First-principles data

[r²SCAN] RhSn8Ge15O48 (space group P1), (11-1) face: E_surf = 0.9 J m-2
[r2SCAN+U] LiCrMo2O8 (space group P-1), (01-1) face: E_surf = 0.5 J m-2
[r²SCAN] W6Fe6C (space group Fd-3m), (100) surface: E_surf = 2.8 J m-2
[r2SCAN+rVV10] AlI3Cl6 (space group C2/c), (310) surface: E_surf = 0.1 J m-2